First-principles data

Formula, Space group, Case, Functional, Result, experiment
triclinic HfWO4, P-1, -, DFT (PBE), unit-cell parameter a 5.013 Å; b 5.138 Å; length of lattice vector c 5.363 Å, -
WP, P-6m2, -, DFT (PBE), unit-cell parameter a 3.246 Å; length of lattice vector c 3.212 Å, -
C54-TiSi2, -, "Nb-on-Ti substitution (NbTi), 25% Nb substitution", DFT (r2SCAN), unit-cell parameter a 4.798 Å; b 8.260 Å; length of lattice vector c 8.551 Å; avg. dopant–NN distance (10 neighbors) 2.696 Å; ΔV/V (per-atom volumes) 0.940 %, -
trigonal SnO2, P3221, -, DFT (PBEsol), unit-cell parameter a 5.227 Å; length of lattice vector c 6.258 Å; crystallographic density Dx 5.071 g/cc; mean distance to the closest neighbouring atom 1.957 Å; minimum distance between any two atoms 1.957 Å, "SnO2 (cassiterite, P42/mnm): density 7.02 g/cm³ (mean value for mineral)"
ZnTe, -, "Cu-on-Zn substitution (CuZn), on 1 of 16 sublattice sites", DFT (PBE), unit-cell parameter a 6.161 Å; avg. dopant–NN distance (4 neighbors) 2.594 Å; ΔV/V (per-atom volumes) -1.022 %, -
MgCuZn, Imma, "Cd substituting for Mg, 8.33% Cd", DFT (PBEsol), unit-cell parameter a 4.983 Å; b 5.059 Å; length of lattice vector c 7.010 Å; avg. dopant–NN distance (16 neighbors) 2.968 Å; ΔV/V (per-atom volumes) -0.028 %, -
trigonal SnGe2SeTe2, P3m1, "S-on-Se substitution (SSe), on 1 of 4 sublattice sites", rev-vdW-DF2, unit-cell parameter a 4.205 Å; length of lattice vector c 10.71 Å; avg. dopant–NN distance (6 neighbors) 2.849 Å; ΔV/V (per-atom volumes) -0.826 %, -
Na2Mg2SbAs, Pmma, "Te substituting for Sb, 1 in 4", DFT (PBEsol), unit-cell parameter a 6.374 Å; b 6.371 Å; length of lattice vector c 7.388 Å; avg. dopant–NN distance (9 neighbors) 3.182 Å; ΔV/V (per-atom volumes) 0.540 %, -
rhombohedral GaAl6P5As2, R3m, -, DFT (PBE), unit-cell parameter a 3.939 Å; length of lattice vector c 67.53 Å, -
tetragonal Al2CoCu, P4/mmm, -, DFT (PBEsol), unit-cell parameter a 2.844 Å; length of lattice vector c 5.992 Å; crystallographic density Dx 6.045 g/cc; mean distance to the closest neighbouring atom 2.482 Å; minimum distance between any two atoms 2.455 Å, -
tetragonal Hf2SnSiO8, I-4m2, -, DFT (LDA), unit-cell parameter a 6.631 Å; length of lattice vector c 6.323 Å, -
In6N5As, R3, -, DFT (r2SCAN), unit-cell parameter a 6.363 Å; length of lattice vector c 17.79 Å, -